Computed values

Task: estimate the PET-OMat-S+D3(BJ) (machine-learned potential) result for BiSbSeTe2 (space group R3m).
Answer: minimum optical phonon frequency ω_min at the Γ point (imaginary modes negative) 45.42 cm-1

Q: What does LDA give for MgCu2ZrC2 (space group P4/mmm)?
A: The average DOS within approximately ±0.4 eV of the Fermi level is 0.484 states/eV per atom.

Task: estimate the PBE+D3(BJ) result for a (110)-oriented surface of SrAg2 (space group Imma) (4.1 Å slab).
Answer: work function Φ 2.98 eV

Task: estimate the PBEsol result for a (001)-oriented surface of Co2P (space group Pnma) (13.1 Å slab).
Answer: work function Φ 4.97 eV

Q: What does rev-vdW-DF2 give for the (001) surface of LuN (space group Fm-3m) (11.9 Å film)?
A: The electron affinity (EA) is 3.43 eV.

Task: estimate the PBEsol result for a (11-20)-oriented surface of SrSnMoO6 (space group P312) (10.7 Å slab).
Answer: surface energy γ 0.84 J/m²

Task: estimate the PBEsol result for a (100)-oriented surface of ordered Hf0.5Zr0.5O2 (space group I-4m2) (6.0 Å slab).
Answer: mean nearest-neighbor separation 1.983 Å, film thickness (nucleus to nucleus) 4.829 Å and closest atom–atom distance 1.903 Å

Q: What does PBE+D3(BJ) give for a (100)-oriented surface of ZnSnN2 (space group Pca21) (11.8 Å slab)?
A: The electron affinity (EA) is 5.01 eV.

Task: estimate the LDA result for neutral V_Sb (site 3 of 3) in a sheet of BiSb3Se4Te2 (20-atom simulation cell, with respect to the elemental phases) (remark: doubtful: it includes the strain energy of another functional's geometry).
Answer: formation enthalpy 2.62 eV

Task: estimate the PBEsol result for a (10-10)-oriented surface of RhB (space group P63/mmc) (5.8 Å slab).
Answer: surface energy γ 2.71 J/m²

Q: What does PBEsol give for neutral V_Zr in MgPbZr2S6 (space group Pm) (30-atom host supercell)?
A: The average outward relaxation of the first-neighbor shell around the defect is -0.019 Å and the largest displacement magnitude among host-lattice atoms is 1.827 Å.

Task: estimate the optB88-vdW result for Cd_In in ordered In0.5Ga0.5Te (space group R-3m) (1 out of 7) (remark: doubtful: it includes the strain energy of another functional's geometry).
Answer: substitution energy -0.01 eV

Q: What does LDA give for a two-dimensional structure of ZrPtSe4 (space group P2/m) (thickness of 3 layers) (remark: doubtful: the cells may differ in a second way, such as a distortion that only some of them made, so their differences needn't come from the stated change)?
A: The electron affinity (EA) is 5.21 eV.

Task: estimate the PBEsol result for CdHgSTe (space group P3m1).
Answer: average volume per atom 29.7 A^3/atom

Task: estimate the HSE06@PBE result for a (110)-oriented surface of ordered GaP0.5As0.5 (space group Pmc21) (6.9 Å slab).
Answer: computed band gap E_g 2.01 eV
When bulk GaP0.5As0.5 (alloy, F-43m) is measured, the band gap is 2.05 eV.

Q: What does MACE-MPA-0 (machine-learned potential) give for ordered Cs2Te2.5Se0.5 (space group Cm) (remark: doubtful: it relaxed to a cell whose proportions differ from the given one's by over 8%)?
A: The polycrystalline transverse sound velocity is 1.084 km s⁻¹ and the Debye temperature Θ_D from the average sound velocity is 98.55 K.

Q: What does revTPSS give for a neutral Sn vacancy in SnGeSeTe (space group R3m) (28-atom cell, from the pure elements) (remark: doubtful: it includes the strain energy of another functional's geometry)?
A: The formation enthalpy is 0.93 eV.

Task: estimate the LDA result for a (010)-oriented surface of ordered MoAs0.5P0.5 (space group Pmc21) (6.4 Å slab).
Answer: work function Φ 3.76 eV

Task: estimate the PBEsol result for CuZnS4 (space group P21/c).
Answer: average DOS within approximately ±0.4 eV of the Fermi level 0.342 states/eV per atom

Q: What does PBE give for HfZrTi4V2Si8 (space group Cmmm) (remark: doubtful: the cell and its end members may not have kept one structure)?
A: The mixing energy relative to ZrTi2VSi4 and HfTi2VSi4 in the Pmmm structure is 0.162 meV per atom.

Task: estimate the PBEsol result for GaLuO3 (space group R3c).
Answer: C44 68.45 GPa, highest zone-center phonon frequency of the computed cell 644.4 cm-1, polycrystalline Poisson's ratio ν (Hill average) 0.305, v_L (polycrystal) 5.394 km s⁻¹, polycrystalline transverse sound velocity 2.855 km s⁻¹ and Debye temperature Θ_D from the average sound velocity 425.9 K

Q: What does PBE give for a sheet of HfSSe (space group C2/m) (3 layers)?
A: The computed E_g (direct) is 0.653 eV.

Task: estimate the PBEsol result for P_S (next to 3 Sb) in a sheet of Bi2Sb2S3Te3 (1 out of 6) (remark: doubtful: the moment doesn't fit the electron count, so bands are partly filled on this k-mesh).
Answer: computed largest energy gap near the Fermi level 0.538 eV and computed energy gap between occupied and unoccupied states 0.000 eV

Task: estimate the PBE result for a (10-10)-oriented surface of wurtzite AlAs (3.5 Å slab).
Answer: surface energy γ 0.52 J/m²

Q: What does r2SCAN give for a (100)-oriented surface of rutile GeO2 (11.1 Å slab)?
A: The ionisation energy is 8.78 eV.

Task: estimate the AM05 result for a slab cut parallel to the (001) plane of TiSi (~10 Å thick, outermost Si replaced by Sn).
Answer: magnetic moment per atom 0.11 Bohr magnetons per atom

Q: What does PBE give for the (0001) surface of corundum-type Ti2O3 (space group R-3c) (9.3 Å film)?
A: The mean nearest-neighbor separation is 1.945 Å, the film thickness (nucleus to nucleus) is 7.993 Å and the closest atom–atom distance is 1.832 Å.

Task: estimate the PBEsol result for a (010)-oriented surface of SnGeSi4 (space group Imm2) (slab thickness 8.0 Å, H-passivated).
Answer: centre-to-centre vertical distance between the film's highest and lowest atoms other than hydrogen 6.132 Å and d_min (non-H atoms only) 2.341 Å

Task: estimate the PBEsol result for ordered LiCl0.75Br0.25 (space group R-3m).
Answer: effective mass of electrons 0.40 m_0

Q: What does PBEsol give for a (10-10)-oriented surface of ZrS (space group P63/mmc) (5.8 Å slab)?
A: The surface energy γ is 1.24 J/m².

Q: What does PBEsol give for a (110)-oriented surface of PaSO (space group F-43m) (4.2 Å slab)?
A: The average DOS within approximately ±0.2 eV of the Fermi level is 1.939 states/eV per atom.

Task: estimate the PBEsol result for ZrRuSi2 (space group Pmc21).
Answer: E_f -0.61 eV atom⁻¹